Simulation summary

With HSE06 hybrid DFT, we obtain for tetragonal ZnBeTe2 (space group I-42d) a calculated band gap of 2.78 eV.
With r2SCAN meta-GGA, we obtain for rhombohedral YU2Ni9 (space group R-3m) a bulk modulus of 159 GPa.
With r2SCAN+rVV10, we obtain for Cd2ZnS3 (space group Cmc21) a formation energy of -0.84 eV per atom.
Calculations on orthorhombic Mg2GaSbN4 (space group Pmn21) with DD-r2SCANH with spin-orbit coupling yield a calculated band gap of 3.20 eV.
Calculations on trigonal AlGeTe3 (space group P-31m) with r2SCAN+rVV10 yield a bulk modulus of 29 GPa.
With r2SCAN meta-GGA, we obtain for the (31-42) surface of rhombohedral Ga3O3(PO4) (space group R3m) (remark: may be polar) a surface energy of 1.55 J/m².
With r2SCAN meta-GGA, we obtain for TaNb2Au (space group P42/mmc) a volume of 17.7 Å³ per atom.
Calculations on Cr2Si2O7 (space group C2/m) with r2SCAN+U+rVV10 yield a volume of 10.4 Å³ per atom.